When the ligand transfer F* + BCl3 → Cl* + BFCl2, which hands Cl to a top Sc atom (originally bonded to 5 F) on fivefold site on the (100) surface of ScF3 (1.62 nm² supercell) is calculated with ωB97M-V//r2SCAN+rVV10 (remark: r2SCAN+rVV10 missed its lab check on barriers; a higher saddle may lie on the way; a lower path may exist; a more strongly bound state lies off this path), the overall barrier (largest rise from any state to a later one, desorption included) is 1.30 eV. When the reaction Ni(Me-amd)* → Ni* + Me-amd* on Si-terminated NiSi2(111) precovered with 15.6 Ni per nm² (1.15 nm² cell, Me-amd: N,N'-dimethylacetamidinate) is calculated with optB88-vdW//rev-vdW-DF2 (remark: the same calculation in rev-vdW-DF2 missed its lab check on clean surfaces' barriers; the saddle has no imaginary mode on a rigid slab; the clean surface was searched harder than the layer), the energy of the transition state less that on the clean surface, both relative to the gas is 0.28 eV. When SiH2(NEt2)2 adsorbed on bare TiN(111), ending in Ti (coverage 0.68 × 10¹⁴ cm⁻², molecular state) is calculated with rev-vdW-DF2 (remark: at best metastable, as a reacted form is lower in r2SCAN+rVV10), the shortest bond from adsorbate Si to surface Ti is 2.53 Å. When the oxygen vacancy (V_O) close to the interface of indium-terminated InAs(001) with Al2O3 (3.2 Å into the amorphous Al2O3 from interface 2, the lower cation-terminated (001) face of InAs against Al2O3, at a site bonded to 3 Al) is calculated with TASK (remark: one site in one model; includes a wider rearrangement of the stack; a nearby site is lower; a lower state of another sort isn't counted; a lower structure may be missing; the same calculation in HSE06 missed its lab check), the effective correlation energy U (charge +1) is -3.01 eV. When the aqueous cleavage of the Si-O bond of Si(CH3)(OH)2-OSiH3 (a cluster model of a low-k organosilicate) by OH⁻ (6 further explicit waters, etchant at 1 mol/L, associative path) is calculated with LC-ωPBE-D3(BJ)/SMD//B3LYP-D4 (remark: this method missed its lab check; the change with temperature is unreliable), the log10 of the Eyring rate per bond in s⁻¹ (80 °C, 1 mol/L of etchant) is 3.0. We ran hybrid DFT (HSE06) on oxygen interstitial close to the amorphous Al2O3/amorphous SiO2 interface (charge-dependent bonding (+1: 1 Al + 1 O, -2: 3 Al), 0.1 Å within a-SiO2 from interface 2) (remark: one site in one model; a metastable level; this method missed its lab check) and found that its transition level above valence band of amorphous Al2O3 (0/-1) is 1.93 eV, its transition level below conduction band of amorphous Al2O3 (0/-1) is 3.51 eV, its transition level above valence band of amorphous SiO2 (0/-1) is 2.41 eV, its transition level below conduction band of amorphous SiO2 (0/-1) is 5.06 eV, its transition level above valence band of amorphous Al2O3 (-1/-2) is 1.24 eV and its transition level below conduction band of amorphous Al2O3 (-1/-2) is 4.20 eV. We ran transition-state theory on PBE0-D3(BJ) on r2SCAN+rVV10 geometries on one N2 molecule in borosilicate glass with four B to 15 Si (modelled as Si30B8O72) (remark: not checked against measurements; the glass is a bond-switching model; uncertain by an order of magnitude or more; a real film may be far more permeable) and found that its log10 of the permeability in mol/(m s Pa) (dilute gas, 200 °C, median over 5 cells) is -23.9, its log10 of the permeability in mol/(m s Pa) (dilute gas, 400 °C, median over 5 cells) is -21.1 and its log10 of the permeability in mol/(m s Pa) (dilute gas, 900 °C, median over 5 cells) is -18.1. When an O vacancy with extra SH, near the a-SiO2/a-InGaZnO4 interface (0.8 angstroms inside the InGaZnO4 (amorphous) from interface 1) is calculated with HISS (remark: one site in one model; a lower structure may be missing; the passivant doesn't stay bonded at the defect; includes a wider rearrangement of the stack; not checked against measurements), the binding energy (positive if bound) relative to a free SH radical (charge +2 before and after) is 1.63 eV and the binding energy (positive if bound) relative to a free SH radical (Fermi level at the CBM of amorphous InGaZnO4) is 3.65 eV. We ran B3LYP-D4/C-PCM on intermediate IM2 in the Si-O bond-breaking reaction of OH⁻(aq) with the SiO2 model cluster Si(OH)F2-OSiH3 (6 further explicit waters, etchant at 1 mol/L, associative path; at this point: adduct) and found that its Si-O distance (bond to the leaving group) is 1.666 Å. We ran transition-state theory on rev-vdW-DF2 with r2SCAN+rVV10's prefactor on a single Au adatom on bare CoSi2(111), ending in a Si-Co-Si trilayer (remark: the same calculation in r2SCAN+rVV10 missed its lab check on barriers) and found that its rate per path of hopping in the easiest direction (25 °C) is 700000 s⁻¹, its rate per path of hopping in the easiest direction (100 °C) is 1.9e+07 s⁻¹, its rate per path of hopping in the easiest direction (250 °C) is 8.6e+08 s⁻¹ and its rate per path of hopping in the easiest direction (400 °C) is 7.1e+09 s⁻¹. When O at an interstitial site near the interface between the MoS2 monolayer and its amorphous HfO2 overlayer (charge-dependent bonding (+1: 1 Hf + 1 O, -2: 3 Hf), 5.5 Å within a-HfO2 from interface 1) is calculated with HISS (remark: one site in one model; shallow levels aren't counted; includes a wider rearrangement of the stack; the defect moves or rebonds away from this site; its depth differs with its charge), the stable charge with the Fermi level at the VBM of monolayer MoS2 is 0.00 e and the stable charge with the Fermi level at the CBM of monolayer MoS2 is -2 e. When an O atom (bonded to 1 In, 1 Ga and 2 Zn; 3.86 Å from the defect) at interstitial H (charge +1; as a hydroxyl; nearest metals Ga at 2.3 Å, Zn at 2.4 Å, Zn at 2.5 Å, Zn at 2.7 Å and Ga at 2.9 Å) in amorphous In-Ga-Zn oxide (In:Ga:Zn = 1:3:2) is calculated with DFT (r2SCAN) (remark: not checked against measurements; a learned potential made the glass; includes a lasting rearrangement of the glass; without the cell's charged background, about 0.2 eV higher per unit of positive charge; with the core hole its sign may differ), the initial-state O 1s binding-energy shift (relative to its element's mean in the defect-free film) is 0.03 eV and the initial-state O 1s binding-energy shift (relative to the same atom without the defect) is 0.02 eV.